Simulation summary

Ge1 S1 Se1 Sn1 [Pm], free-standing 2D crystal, 4 layers by optB86b-vdW → computed VBM–CBM gap 0.71 eV
C1 Hf2 N2 Ti1 [P3m1], neutral Ti vacancy, 24-atom cell by r²SCAN → density of states within about 0.4 eV of the Fermi energy 0.154 states/eV per atom
Nb1 S1 Se1 [P6$_3$mc], free-standing 2D crystal, 2 layers by r²SCAN → N(E$_F$) 0.955 states/eV per atom
P1 Y1 [I4/mmm] by PW91 → computed VBM–CBM gap 0.00 eV; vs measured: P1 Y1 (Fm-3m): band gap = 1.0 eV
Si3N4, (0001) film, about 7 Å thick, with Sb for the outermost N by HSE06@PBE → electron affinity 3.41 eV
Ag3 Li1 [Fm$\bar{3}$m] by GGA-PBEsol → mean atomic volume 16.2 Å³/atom
B8 Sc3 Y1 [P6/mmm] by LDA → density of states within about 0.4 eV of the Fermi energy 0.319 states/eV per atom
ordered Nb$_{0.5}$Ta$_{0.5}$C [P4/mmm], Pb-on-Ta substitution, 1 in 8 by GGA-PBEsol → density of states within about 0.4 eV of the Fermi energy 0.347 states/eV per atom